ZnO (zinc(II) oxide), Rh_Zn, charge 0, spin 3/2, about C3v symmetry, nucleus: Zn with 4 O at 1.96 to 1.98 Å, 3.27 Å from the atom with the most spin, mean of 6 alike; r²SCAN on HSE06 geometries; quadrupole coupling eQVzz/h of ⁶⁷Zn -2.74 MHz; net spin on the atom (in its Voronoi cell) 0.007 electrons
beta-gallium(III) oxide, Zn_Ga-Fe_Ga complex, charge +1, spin 3/2, on the Ga site with 4 O at a mean 1.84 Å and the Ga site with 6 O at a mean 2.00 Å, about C1 symmetry, nucleus: Zn with 4 O at 1.88 to 2.07 Å, part of the defect, 3.43 Å from the atom with the most spin; HSE (remark: the ground state is unsure); quadrupole coupling eQVzz/h of ⁶⁷Zn 31.6 MHz; field-gradient asymmetry η 0.17; net spin on the atom (in its Voronoi cell) 0.007 electrons; net p spin on the atom (in its PAW sphere) 0.001 electrons; net d spin on the atom (in its PAW sphere) 0.006 electrons
diamond cubic Si (Fd-3m), Zn on Si's site next to interstitial Ni, charge -1, spin 1/2, about Cs symmetry, nucleus: Zn with 4 Si at 2.31 to 2.52 Å and 1 Ni at 2.38 Å, part of the defect, 2.38 Å from the atom with the most spin; PBEsol on HSE06 geometries; quadrupole coupling eQVzz/h of ⁶⁷Zn 32.8 MHz; net spin on the atom (in its Voronoi cell) 0.080 electrons
InGaZnO₄ (IGZO) (P2/m), W_In-Mg_Zn complex, Ga and Zn ordered in rows, charge +1, spin 1, on the In site with 6 O at a mean 2.19 Å, about C1 symmetry, nucleus: Zn with 4 O at 1.96 to 2.04 Å, 3.55 Å from the atom with the most spin; PBEsol on HSE06 geometries (remark: sensitive to the k-mesh); quadrupole coupling eQVzz/h of ⁶⁷Zn 7.63 MHz; net spin on the atom (in its Voronoi cell) 0.002 electrons